DFT results

When S adsorbed on Al-terminated Al$_{3}$Ti(110) (S at its most stable site, 1.4 atoms/nm²) is calculated with rev-vdW-DF2, the lowest of the three vibrational frequencies of S (host atoms fixed) is 146 cm-1, the S vib. freq. (fixed host, 2nd highest of 3 modes) is 262 cm-1 and the frequency ν of the stiffest of the three localized S modes with the host held fixed is 309 cm-1.